DFT results

Zn2CdMg3O6 (P3m1, trigonal), neutral point defect H(i), periodic cell with 36 atoms | GGA-PBE (remark: doubtful) | total spin moment per cell: 0.113 Bohr magnetons | max. atomic spin moment m_s: 0.010 Bohr magnetons
ZnN4H8Br2 (C2/m, monoclinic), neutral point defect N(Br), periodic cell with 30 atoms | r²SCAN | total spin moment per cell: 1.999 Bohr magnetons